1. C14H13BClF2N3O (P-1): r2SCAN+rVV10 average C Bader charge 0.29 e, average H Bader charge 0.07 e, average B Bader charge 2.45 e, average O Bader charge -1.36 e, average N Bader charge -1.36 e, average Cl Bader charge -0.21 e
2. orthorhombic Ga3Ru2Y3 (Cmcm): r2SCAN average Y Bader charge 1.58 e, average Ru Bader charge -1.34 e, average Ga Bader charge -0.69 e
3. hexagonal AlNbSc2B8 (P6/mmm): r2SCAN average Sc Bader charge 1.54 e, average Nb Bader charge 1.45 e, average Al Bader charge 2.37 e, average B Bader charge -0.86 e
4. tetragonal Zn12CuPd3 (P4/mmm): r2SCAN average Pd Bader charge -0.65 e, average Cu Bader charge -0.19 e, average Zn Bader charge 0.18 e
5. Au6In5 (Cmmm): r2SCAN average Au Bader charge -0.65 e, average In Bader charge 0.78 e
6. triclinic Al2ScB28 (P1): r2SCAN average Sc Bader charge 1.75 e, average Al Bader charge 2.22 e, average B Bader charge -0.22 e
7. Y4ScRh5 (P4/mmm): r2SCAN average Y Bader charge 1.60 e, average Sc Bader charge 1.59 e, average Rh Bader charge -1.60 e
8. orthorhombic WTb3B7 (Cmcm): r2SCAN average Tb Bader charge 1.51 e, average W Bader charge 0.88 e, average B Bader charge -0.77 e
9. tetragonal Al2Ni5Ge (I4/mmm): r2SCAN average Ni Bader charge -0.81 e, average Al Bader charge 1.95 e, average Ge Bader charge 0.13 e
10. triclinic K2B4O5(OH)4·H2O (P-1): r2SCAN average K Bader charge 0.89 e, average H Bader charge 0.62 e, average B Bader charge 2.42 e, average O Bader charge -1.52 e
11. monoclinic Ir3AgO9 (P2_1/m): r2SCAN average Ag Bader charge 0.98 e, average Ir Bader charge 2.18 e, average O Bader charge -0.84 e
12. orthorhombic Zr3O3N2 (Cmcm): r2SCAN average Zr Bader charge 2.54 e, average O Bader charge -1.37 e, average N Bader charge -1.75 e
13. Ca3TaNb3N8 (R-3m): r2SCAN average Ca Bader charge 1.43 e, average Ta Bader charge 2.51 e, average Nb Bader charge 2.28 e, average N Bader charge -1.70 e
14. Li3PbF7 (Cm): r2SCAN average Li Bader charge 0.93 e, average Pb Bader charge 2.51 e, average F Bader charge -0.75 e
15. tetragonal Ag2BaS2 (I4/mmm): r2SCAN average Ag Bader charge 0.32 e, average Ba Bader charge 1.49 e, average S Bader charge -1.07 e
16. monoclinic Ni3Mg2O8 (C2/m): r2SCAN+U average Mg Bader charge 1.77 e, average Ni Bader charge 1.56 e, average O Bader charge -1.03 e
17. tetragonal OsNaRbO4 (I-4): r2SCAN average Rb Bader charge 0.88 e, average Na Bader charge 0.90 e, average Os Bader charge 2.22 e, average O Bader charge -1.00 e
18. Ni12GaSi3 (P4/mmm): r2SCAN average Ni Bader charge -0.15 e, average Ga Bader charge 0.46 e, average Si Bader charge 0.46 e
19. orthorhombic WV2P3 (Pmc2_1): r2SCAN average V Bader charge 1.10 e, average W Bader charge 0.91 e, average P Bader charge -1.03 e
20. hexagonal PbKP (P6_3mc): r2SCAN+rVV10 average K Bader charge 0.75 e, average Pb Bader charge 0.28 e, average P Bader charge -1.03 e
21. tetragonal Cu6PtNi (P4/mmm): r2SCAN average Ni Bader charge -0.06 e, average Pt Bader charge -0.69 e, average Cu Bader charge 0.13 e
22. orthorhombic Ir3NiY4 (Pmmm): r2SCAN average Y Bader charge 1.65 e, average Ni Bader charge -1.17 e, average Ir Bader charge -1.81 e
23. monoclinic OsCa2Na3O6 (C2/m): r2SCAN average Na Bader charge 0.87 e, average Ca Bader charge 1.54 e, average Os Bader charge 2.22 e, average O Bader charge -1.32 e
24. monoclinic BeTlKCl4 (P2_1/m): r2SCAN+rVV10 average K Bader charge 0.86 e, average Tl Bader charge 0.79 e, average Be Bader charge 1.72 e, average Cl Bader charge -0.84 e